formula, space group, system, experiment, theory, result
LiBiF4, I41/a, -, -, r2SCAN+U, formation energy per atom -2.81 eV per atom
Cr4F12Rb3, "P1, no. 1", -, -, r2SCAN+U, computed direct gap Eg^dir 0.46 eV
AsLa2Sb, "R-3m, no. 166", compare: mixture, -, RPBE against the same mixture, energy above the competing-phase mixture (RPBE) 14 meV/atom
AgCl7Ta, "P-1, no. 2", -, -, r2SCAN+rVV10, computed direct gap Eg^dir 0.54 eV
fluorite-type niobium dihydride, "Fm-3m, no. 225", -, cohesive energy = 4.13 eV per atom, DFT-r2SCAN, density 6.71 g cm⁻³; energy above the lowest-energy combination of other phases -31 meV/atom; E_coh 3.97 eV per atom; density of states at the Fermi level 0.31 per eV per atom
CaI4La, "Imma, no. 74", ISPIN = 1, -, r2SCAN+rVV10, formation energy per atom -1.68 eV per atom
AgCuF6Tl2, "Fm-3m, no. 225", -, -, DFT-r2SCAN, volume magnetization μ0M 0.00 T
RhTe3, Im-3, -, -, r2SCAN+rVV10, magnetic moment per atom 0.00 Bohr magnetons per atom